DFT results

Formula & Symmetry & Case & Functional & Remark & Result \\
\hline
BaAg$_{2}$O$_{2}$ & P-3m1 & - & GGA-PBE & - & lowest optical phonon at the zone centre (negative if imaginary) -49.45 cm⁻¹ \\
BaPbSn$_{2}$O$_{6}$ & Amm2 & - & GGA-PBEsol & - & lowest optical phonon at the zone centre (negative if imaginary) -34.91 cm⁻¹ \\
Ge$_{2}$Si & Imm2 & at 4 GPa & PET-MAD-S 1.6 (machine-learned potential) & - & lowest optical phonon at the zone centre (negative if imaginary) 87.66 cm⁻¹ \\
Ba$_{2}$LaTaO$_{6}$ & R-3 & - & GGA-PBEsol & - & lowest optical phonon at the zone centre (negative if imaginary) 31.34 cm⁻¹ \\
YBO3 & Pm-3m & - & MACE-MPA-0 (machine-learned potential) & - & lowest optical phonon at the zone centre (negative if imaginary) -654.1 cm⁻¹ \\
LiZnAlF6 & P312 & - & GGA-PBEsol & - & lowest optical phonon at the zone centre (negative if imaginary) 143.7 cm⁻¹; mean electronic relative permittivity 2.252; long-wavelength refractive index (mean over directions) 1.501; birefringence (extraordinary less ordinary index) 0.000 \\
PbGe$_{2}$C & R3m & - & MACE-MPA-0 (machine-learned potential) & - & lowest optical phonon at the zone centre (negative if imaginary) 62.60 cm⁻¹ \\
Ce$_{3}$SnO$_{8}$ & C2/m & - & GGA-PBEsol & - & lowest optical phonon at the zone centre (negative if imaginary) 84.27 cm⁻¹ \\
Ni$_{4}$InSi & P-6m2 & - & SevenNet-l3i5 (machine-learned potential) & - & lowest optical phonon at the zone centre (negative if imaginary) -83.37 cm⁻¹ \\
Ge$_{2}$ZrTiO$_{6}$ & I4mm & - & MACE-MPA-0 (machine-learned potential) & - & lowest optical phonon at the zone centre (negative if imaginary) -161.5 cm⁻¹ \\
NiAgAl2 & R-3m & - & EAM (force field) & doubtful: it relaxed to a cell whose proportions differ from the given one's by over 8% & lowest optical phonon at the zone centre (negative if imaginary) 57.81 cm⁻¹ \\
Hf2MoNb2N5 & I4mm & - & PET-OMAD-S (machine-learned potential) & - & lowest optical phonon at the zone centre (negative if imaginary) -85.90 cm⁻¹ \\
NiW & P4/mmm & - & LDA & - & lowest optical phonon at the zone centre (negative if imaginary) 176.1 cm⁻¹ \\
rock-salt SiC & - & +1% biaxial strain in the (001) plane & GGA-PBEsol & - & lowest optical phonon at the zone centre (negative if imaginary) 361.2 cm⁻¹ \\
3R-MoSe$_{2}$ & - & - & GFN1-xTB (tight binding) & doubtful: it relaxed to a cell whose proportions differ from the given one's by over 8% & lowest optical phonon at the zone centre (negative if imaginary) 131.2 cm⁻¹ \\
In2AlP2Sb & I-4m2 & +1.5% biaxial strain in the (001) plane & GGA-PBE & - & lowest optical phonon at the zone centre (negative if imaginary) 43.35 cm⁻¹ \\
MgZnF$_{4}$ & Cmmm & - & GGA-PBE & - & lowest optical phonon at the zone centre (negative if imaginary) 78.41 cm⁻¹; mean electronic relative permittivity 2.218 \\
B2 RuAl & - & +1% biaxial strain in the (111) plane & LDA & - & lowest optical phonon at the zone centre (negative if imaginary) 310.3 cm⁻¹ \\
ZrGeSi2O8 & Pm & - & GGA-PBEsol & - & lowest optical phonon at the zone centre (negative if imaginary) 139.4 cm⁻¹ \\
Cu$_{4}$As$_{2}$S & P4/mmm & - & PET-OMat-S (machine-learned potential) & - & lowest optical phonon at the zone centre (negative if imaginary) -72.41 cm⁻¹ \\
BN & P-6m2 & -1.6% biaxial strain in the (0001) plane & r2SCAN+rVV10 & - & lowest optical phonon at the zone centre (negative if imaginary) 53.91 cm⁻¹ \\
MgSc$_{2}$GeO$_{6}$ & P2$_{1}$/c & at 10 GPa & GGA-PBEsol & - & lowest optical phonon at the zone centre (negative if imaginary) 108.5 cm⁻¹; mean electronic relative permittivity 4.585; long-wavelength refractive index (mean over directions) 2.141 \\
MgCdZnO$_{3}$ & P3m1 & - & r²SCAN & - & lowest optical phonon at the zone centre (negative if imaginary) 58.62 cm⁻¹ \\
SnSiGe2 & P-4m2 & +3.6% uniaxial strain along [001], other dimensions held & GFN1-xTB (tight binding) & - & lowest optical phonon at the zone centre (negative if imaginary) 37.43 cm⁻¹ \\